crystal  method  electron barrier from the first layer into the second [eV]  hole barrier from the first layer into the second [eV]  calculated first layer's gap [eV]  calculated second layer's gap [eV]
Ge₁₋ₓSnₓ (x = 0.125)/Si₀.₃₇₅Ge₀.₅₃₁₂₅Sn₀.₀₉₃₇₅ interface, coherently strained to (001)-oriented Ge₀.₉Sn₀.₁  HSE06 + spin-orbit coupling  0.0682  0.222  0.280  0.570